First-principles data

* (101) surface of α-cristobalite SiO<sub>2</sub> with 4.9 Q³ silanols per nm², reaction O-H* + Ta(OMe)5 → O-Ta(OMe)4* + MeOH (first ligand exchange), calculated in a cell of 1.63 square nanometers: rev-vdW-DF2//r2SCAN+rVV10 (remark: not checked against measurements) reactant E<sub>ad</sub> (negative for exothermic adsorption) -1.32 eV, E<sub>rxn</sub> (non-interacting reactants to non-interacting products) -0.79 eV, reaction energy from separated reactants to separated products at the most favorable site found -1.10 eV, energy of the adsorbed products relative to the separated reactants, prior to desorption -1.74 eV, gaseous product desorption energy 0.96 eV
* β-Si<sub>3</sub>N<sub>4</sub>(0001) surface with 6.0 NH<sub>2</sub>/nm² and 6.0 NH/nm², reaction N-H* + HfBr4 → N-HfBr3* + HBr (first ligand exchange), cell cross-section 1.50 nm² parallel to the surface: RPBE//r2SCAN+rVV10 (remark: not checked against measurements) pre-reaction adsorption energy, negative when bound 0.16 eV
* Ge(001)-(2×1)-H surface, reaction GeCl2(g) + H* → GeHCl2* (insertion in a surface bond) at a surface Sn atom next to Ge, cell cross-section 2.56 nm² parallel to the surface: rev-vdW-DF2//r2SCAN+rVV10 (remark: not checked against measurements) pre-reaction adsorption energy, negative when bound -0.71 eV, reaction energy relative to the separated reactants -1.00 eV
* ZnF<sub>2</sub>(110) plus one ZnF<sub>2</sub> unit, ligand transfer F* + AlCl(CH3)2 → CH3* + AlFCl(CH3), which hands CH3 to the added Zn atom (originally bonded to 5 F), simulation cell with a 1.65 nm² cross-section parallel to the surface: RPBE//r2SCAN+rVV10 (remark: not checked against measurements) binding energy of the reactant on the surface before reaction (negative if bound) -1.10 eV